{"formula": "hexagonal SrLiBi", "sg": "No. 187", "xc": "rMS-RPBEl", "remark": "doubtful: the gap is so narrow that the bands may be inverted", "mean electron mass [electron masses]": 0.56}
{"formula": "trigonal KNaZn2Sb2", "sg": "No. 164", "xc": "r²SCAN", "mean electron mass [electron masses]": 0.09}
{"formula": "K2Li2SnTe4", "sg": "C222", "xc": "rev-vdW-DF2", "mean electron mass [electron masses]": 0.25}
{"formula": "CaCu2SiTe4", "sg": "I-42m", "xc": "r2SCAN+D4", "mean electron mass [electron masses]": 0.56}
{"formula": "Ba2ZnCd3O6", "sg": "C2", "xc": "r²SCAN", "mean electron mass [electron masses]": 0.28}
{"formula": "hexagonal Ca2Zn2Sb2O", "sg": "No. 194", "xc": "AM05+U", "mean electron mass [electron masses]": 0.29}
{"formula": "MgGeS2", "sg": "P63mc", "xc": "r2SCAN+rVV10", "mean electron mass [electron masses]": 0.41}
{"formula": "Fr3OI", "sg": "P63/mmc", "xc": "HLE17", "mean electron mass [electron masses]": 0.34}
{"formula": "Ca4AsTe2Cl", "sg": "I4/mmm", "xc": "GLLB-SC", "remark": "doubtful", "mean electron mass [electron masses]": 0.38}
{"formula": "BaCaCdTe3", "sg": "Cmcm", "xc": "TASK", "mean electron mass [electron masses]": 0.42}
{"formula": "triclinic GaAsSSe3", "sg": "No. 1", "xc": "HSE06", "mean electron mass [electron masses]": 0.71}
{"formula": "orthorhombic ZnSiSbAs", "sg": "No. 24", "xc": "r²SCAN", "mean electron mass [electron masses]": 0.09}